Computed values

When ordered InTa0.5Nb0.5O3 (R3, rhombohedral) is calculated with r2SCAN with independent particles and HSE06's gap, where absorption reaches 1 per μm (remark: by direct transitions alone, 0.75 eV above the indirect gap), the photon energy at which the absorption coefficient reaches 1 μm⁻¹ is 2.95 eV.

When NaAsP2O7 (P1, triclinic) (gap: HSE06, wavelength: 589, thickness: 500) is calculated with r2SCAN with independent particles and HSE06's gap, where absorption reaches 1 per μm (remark: by direct transitions alone, 0.10 eV above the indirect gap), the photon energy at which the absorption coefficient reaches 1 μm⁻¹ is 5.99 eV.

When Ti9Sn4O26 (C2/m) (gap: HSE06, wavelength: 589, thickness: 500) is calculated with r2SCAN with independent particles and HSE06's gap, where absorption reaches 1 per μm (remark: 0.54 eV above the gap), the photon energy at which the absorption coefficient reaches 1 μm⁻¹ is 4.35 eV.

When Zn2Sn3Te5 (R3m) is calculated with r2SCAN with independent particles and HSE06's gap, where absorption reaches 1 per μm (remark: by direct transitions alone, 0.38 eV above the indirect gap), the photon energy at which the absorption coefficient reaches 1 μm⁻¹ is 1.04 eV.

We ran r2SCAN+U with independent particles and HSE06's gap, where absorption reaches 1 per μm on Nb2MnO6 (P42/mnm, tetragonal) (gap: HSE06, wavelength: 193, thickness: 500) and found that its photon energy at which the absorption coefficient reaches 1 μm⁻¹ is 2.64 eV.

When α-Si3N4 (gap: HSE06, wavelength: 589, thickness: 500) is calculated with r2SCAN with independent particles and HSE06's gap, where absorption reaches 1 per μm (remark: by direct transitions alone, 0.43 eV above the indirect gap), the photon energy at which the absorption coefficient reaches 1 μm⁻¹ is 6.56 eV.

When Chevrel-phase Mo6ThS8 (gap: G0W0, wavelength: 589, thickness: 100) is calculated with r2SCAN with independent particles and G0W0's gap, where absorption reaches 1 per μm (remark: by direct transitions alone, 0.21 eV above the indirect gap), the photon energy at which the absorption coefficient reaches 1 μm⁻¹ is 1.33 eV.

When Zn7Al2(Br2)2(OH)14Cl2F4 (P-1) is calculated with r2SCAN+rVV10 with independent particles and HSE06's gap, where absorption reaches 1 per μm, the photon energy at which the absorption coefficient reaches 1 μm⁻¹ is 3.04 eV.